Computed values

a-Si3N4 with 4.3 NH2/nm² and 4.3 NH/nm², reaction C4H7O2* + H* → C3H8 + CO2* at a full inhibitor layer of butanoic acid (bound by nPrCOOH + NH2* → C4H7O2* + NH3; 4.3 per nm²), 1.16 nm² cell by r2SCAN+rVV10 (remark: one patch of a glass that a learned potential made; the slab has a lower form) -> transition-state Bader charge of the reacting N atom -2.13 e, transition-state Bader charge of the reacting H atom 0.20 e
uncovered Cu(110) surface, etch step NF3(g) → F (on 2 Cu) + NF2 (on 2 Cu) (NF3 breaking its N-F bond), 1.08 nm² cell by r2SCAN+rVV10 -> transition-state Bader charge of the reacting N atom 0.70 e, transition-state Bader charge of the reacting F atom -0.35 e
H-covered GaN(000-1) surface, reaction SiH4(g) + H* → SiH3* + H2(g) (exchange with a surface group; the molecule's H atom bonds to the surface group's H atom, and the rest of the molecule stays on the surface) at a surface N atom, H on three top atoms in four, 1.05 nm² cell by r2SCAN+rVV10 -> transition-state Bader charge of the reacting N atom -1.57 e, transition-state Bader charge of the reacting Si atom 2.85 e